Computed values

With r2SCAN+rVV10, we obtain for acetic acid adsorbed on hydroxylated hexagonal La2O3(0001), with 10.0 OH per nm² (coverage 0.83 per nm², intact) (remark: one of several forms of this termination; the surface is metastable, as it has a lower form; at best metastable, as a reacted form is lower in r2SCAN+rVV10; a bond of the surface opens) a shortest O_ads–La_surf bond distance of 2.55 Å, a shortest C_ads–O_surf bond distance of 1.54 Å, a shortest hydrogen bond (O-H···O), adsorbate H to acceptor of 1.57 Å, a largest adsorption-induced change in C-O bond length of 0.127 Å, a largest adsorption-induced change in O-H bond length of 0.041 Å and a largest change in C–C bond distance upon adsorption of 0.030 Å.